Computed values

Q: What does ωB97X-D3(BJ) give for gaseous W(CO)4(PMe3)⁺ (doublet, cation of: tetracarbonyl(trimethylphosphine)tungsten)?
A: The widest C–W–P angle is 171 deg.